Q: What does transition-state theory on r²SCAN+rVV10 give for the reaction MoO2Cl2 → MoO2Cl* + Cl* at a full inhibitor layer of acetic acid (bound by AcOH → C2H3O2* + ½ H2; 6.8 per nm²) on bare Co(0001) (1.47 nm² cell, gas at 10 Pa) (remark: not checked against measurements; from a constrained structure, not a true saddle; the adsorbed precursor is ionized, so this holds only at about one per cell; the top may be a constrained point on the way into the layer; with estimated vibrations)?
A: The log10 of the prefactor of the reaction from the adsorbed state in s⁻¹ (400 °C) is 12.2 and the log10 of the rate constant of the reaction from the adsorbed state in s⁻¹ (400 °C) is 5.3.

Q: What does ωB97M-V/SMD//B3LYP-D4 give for TS2 (aqueous Si–N cleavage by HF$_{2}$⁻, Si(CH$_{3}$)(NH$_{2}$)$_{2}$-NHSiH$_{3}$ cluster model of SiCN) (3 further explicit waters, etchant at 1 mol/L, associative path; at this point: 2 H transfers)?
A: The Si-N Wiberg bond order (bond to the leaving group) is 0.56, the intrinsic atomic orbital charge on the central Si is 1.71 e and the intrinsic atomic orbital charge on the leaving N is -1.00 e.